{"compound": "SnGe5Si2", "space_group": "Pm", "system": "neutral Si vacancy (site 2 of 2), 32-atom cell, from the pure elements", "method": "HSE06", "remark": "doubtful: it includes the strain energy of another functional's geometry", "defect formation energy [eV]": 2.17}
{"compound": "AlC2InV4", "space_group": "P-6m2", "system": "Ga_In defect, 1 out of 4", "method": "HSE06", "mean density of states in a window of roughly ±0.4 eV centred on EF [states/eV per atom]": 0.423}
{"compound": "Ga2AlB2P5", "space_group": "Cm", "system": "(010) surface, 7.1 Å film", "method": "HISS", "ionization potential [eV]": 6.19}
{"compound": "TaMo7", "space_group": "P4/mmm", "system": "neutral Mo vacancy (site 4 of 4), 32-atom cell, Ta-rich", "method": "GGA-PBEsol", "defect formation energy [eV]": 3.29}
{"compound": "CMgTi2", "space_group": "P63/mmc", "method": "r²SCAN", "formation enthalpy [eV/atom]": -0.57}
{"compound": "CuInTe2", "space_group": "I-42d", "experiment": "a = 6.179, c = 12.36 Å (tetragonal)", "method": "r²SCAN", "unit-cell edge length a [angstrom]": 6.238, "unit-cell parameter c [angstrom]": 12.47}
{"compound": "Ti2MoNi", "space_group": "P4/mmm", "system": "(110) surface, 8.7 Å film", "method": "LDA", "remark": "doubtful: it includes the strain energy of another functional's geometry", "γ_surf [J/m^2]": 2.42}
{"compound": "Al2GaInP4", "space_group": "P2221", "system": "V_In (q = 0) defect, 32-atom host supercell", "method": "HSE06", "theoretical max. energy gap near EF [eV]": 1.465, "theoretical E_gap (HOMO-LUMO) [eV]": 0.000}
{"compound": "BaNa2Se4Si", "space_group": "I-42m", "system": "V_Na (q = 0) defect, vs. pure elements, 32 atoms/cell", "method": "GGA-PBEsol", "defect formation energy [eV]": 2.61}
{"compound": "CrNi8", "space_group": "I4/mmm", "system": "Zn substituting for Ni (next to 1 Cr and 11 Ni), 1 in 24", "method": "BEEF-vdW", "mean density of states in a window of roughly ±0.4 eV centred on EF [states/eV per atom]": 1.502, "spin polarization near the Fermi level [%]": -4.70, "maximum site-projected spin moment [μB]": 0.940}
{"compound": "Y6AsS5", "space_group": "C2/m", "method": "PET-MAD-S 1.6 (machine-learned potential)", "isotropic shear modulus μ (Hill approximation) [GPa]": 42.18, "E_Hill [GPa]": 109.1, "highest Γ-point phonon frequency of the simulation cell [1/cm]": 272.6, "Hill-averaged Poisson ratio": 0.294, "longitudinal sound velocity vl (polycrystalline) [km/s]": 5.431, "transverse acoustic velocity vT in polycrystalline form [km/s]": 2.935}
{"compound": "BeCl4Cu2", "space_group": "I-42m", "system": "Be_Cu (q = 0) defect, 35-atom host supercell", "method": "LDA", "theoretical max. energy gap near EF [eV]": 1.541, "theoretical E_gap (HOMO-LUMO) [eV]": 0.000}
{"compound": "GeLaRu2Si", "space_group": "I4mm", "method": "HSE06", "theoretical VBM–CBM gap [eV]": 0.00}
{"compound": "IOPu", "space_group": "P4/nmm", "method": "rev-vdW-DF2", "remark": "doubtful", "mean density of states in a window of roughly ±0.2 eV centred on EF [states/eV per atom]": 2.039, "spin polarization near the Fermi level [%]": 100}
{"compound": "Pd2Sn", "space_group": "P-62m", "system": "V_Pd (q = 0) defect (13-fold site), 27-atom host supercell", "method": "r²SCAN", "mean outward relaxation of the nearest neighbours around the defect [angstrom]": -0.016, "maximum atomic displacement in the host lattice [angstrom]": 0.067}
{"compound": "B2CaPt6 (10-11)", "space_group": "P6/mmm", "system": "film 7.2 angstroms in thickness", "method": "GGA-PBEsol", "mean density of states in a window of roughly ±0.2 eV centred on EF [states/eV per atom]": 0.631}